Calculated properties

With optB86b-vdW on r2SCAN geometries, we obtain for vacancy-assisted Y migration in rhodium monosilicide (space group Pnma, no. 62) (substitutional on the Rh site, paired with a Rh vacancy, b < a < c setting) (remark: not checked against measurements; may not be converged with the cell's size; the host rearranges differently round the pair and the lone vacancy) a solute-vacancy binding energy (positive if they attract) of 1.40 eV.
Calculations on vacancy-assisted Zr migration in molybdenum hemicarbide (space group Pbcn, no. 60) (substituting for Mo, with an Mo vacancy partner, cell setting a < c < b) with r2SCAN (remark: not checked against measurements) yield a solute-vacancy binding energy (positive if they attract) of 0.06 eV.
With RPBE on r2SCAN geometries, we obtain for vacancy-assisted Cd migration in RuTi (space group Pm-3m, no. 221) (on the Ru sublattice, in a pair with one Ru vacancy) (remark: not checked against measurements) a solute-vacancy binding energy (positive if they attract) of 0.08 eV.
Calculations on vacancy-assisted Fe migration in titanium monosilicide (space group Pnma, no. 62) (substituting for Ti, with an Ti vacancy partner, cell setting b < c < a) with RPBE on r2SCAN geometries (remark: not checked against measurements) yield a solute-vacancy binding energy (positive if they attract) of 0.29 eV.
Calculations on vacancy-assisted La migration in Ta₂AlC (space group P6₃/mmc, no. 194) (on the Al sublattice, in a pair with one Al vacancy) with optB86b-vdW on r2SCAN geometries (remark: not checked against measurements; the host rearranges differently round the pair and the lone vacancy; in the lowest pair an atom of Ta has filled the Al vacancy and left its own site empty) yield a solute-vacancy binding energy (positive if they attract) of 0.88 eV.
Calculations on K migration by the vacancy mechanism in NbSi2 (space group P6222) (on Si's site, paired with a vacancy of Si) with r2SCAN (remark: not checked against measurements) yield a solute-vacancy binding energy (positive if they attract) of 2.18 eV.
Calculations on vacancy-assisted In migration in tantalum diboride (space group P6/mmm, no. 191) (on the Ta sublattice, in a pair with one Ta vacancy) with r2SCAN (remark: not checked against measurements; the ideal crystal is unstable in this method) yield a solute-vacancy binding energy (positive if they attract) of 0.19 eV.
Calculations on K migration by the vacancy mechanism in NiSi (space group Pnma) (on Si's site, paired with a vacancy of Si, axes b < a < c) with optB86b-vdW on r2SCAN geometries (remark: not checked against measurements; the host rearranges differently round the pair and the lone vacancy) yield a solute-vacancy binding energy (positive if they attract) of 0.75 eV.